According to RPBE//rev-vdW-DF2, SiH2CH3 adsorbed on Si-terminated CoSi2(111) precovered with 2.7 Me-amd per nm² (1.49 nm² cell, Me-amd: N,N'-dimethylacetamidinate) (remark: the same calculation in rev-vdW-DF2 missed its lab check on clean surfaces; an adsorbed state may be short-lived; the layer has a lower arrangement that the search missed; the clean surface's cell may differ in width) has an E_ads − E_ads(clean surface), positive if weaker of 0.35 eV.
At the RPBE//rev-vdW-DF2 level, H2(ad) on a Mo(110) slab preloaded with 2.3 C5H4Et groups per nm² (simulation cell of 1.75 nm² in the surface plane) (remark: the same calculation in rev-vdW-DF2 missed its lab check on clean surfaces; an adsorbed state may be short-lived; it may split as it lands; the clean surface's cell may differ in width) shows an E_ads − E_ads(clean surface), positive if weaker of 0.48 eV.
According to optB88-vdW//rev-vdW-DF2, AlH(CH3) on Al/Rh-terminated RhAl(110) with 3.0 preadsorbed CH2CHCH2 per nm² (simulation cell of 1.01 nm² in the surface plane) (remark: the same calculation in rev-vdW-DF2 missed its lab check on clean surfaces; a bond is so stretched that an adsorbate may be little more than its pieces) has an E_ads − E_ads(clean surface), positive if weaker of 0.26 eV.
According to optB88-vdW//rev-vdW-DF2, Si2H6 adsorbed on Si-terminated NiSi2(111) precovered with 15.6 Ni per nm² (1.15 nm² cell) (remark: the same calculation in rev-vdW-DF2 missed its lab check on clean surfaces; the surface itself rearranges; an adsorbate has partly split; it binds differently on the clean surface) has an E_ads − E_ads(clean surface), positive if weaker of -1.75 eV.
At the r2SCAN+rVV10//rev-vdW-DF2 level, SiH3SiH2 at Ni-terminated Ni2Si(100) (δ phase, b < a < c axis convention) precovered by 5.7 Cl per nm² (simulation cell of 1.05 nm² in the surface plane) (remark: the same calculation in rev-vdW-DF2 missed its lab check on clean surfaces; the layer rearranges into a higher form than its reference, and a lower one may exist; an adsorbate has partly split; a bond is so stretched that an adsorbate may be little more than its pieces) shows an E_ads − E_ads(clean surface), positive if weaker of 1.07 eV.
According to r2SCAN+rVV10//rev-vdW-DF2, HCHO on Ir(111) at an initial Cp coverage of 1.9 nm⁻² (simulation cell of 1.61 nm² in the surface plane) (remark: the same calculation in rev-vdW-DF2 missed its lab check on clean surfaces; an adsorbed state may be short-lived; the layer has a lower arrangement that the search missed; the clean surface's cell may differ in width) has an E_ads − E_ads(clean surface), positive if weaker of 0.05 eV.
At the rev-vdW-DF2 level, atomic O coadsorbed with Cp on Ru(10-15) (Cp preadsorbed at 1.8 per nm²) (simulation cell of 1.69 nm² in the surface plane) (remark: this method missed its lab check on clean surfaces; the clean surface's cell may differ in width) shows an E_ads − E_ads(clean surface), positive if weaker of -0.12 eV.
According to RPBE//rev-vdW-DF2, HCOO* on Rh(111) at an acac precoverage of 1.3 nm⁻² (1.57 nm² cell, acac: acetylacetonate) (remark: the same calculation in rev-vdW-DF2 missed its lab check on clean surfaces; the clean surface's cell may differ in width) has an E_ads − E_ads(clean surface), positive if weaker of 0.09 eV.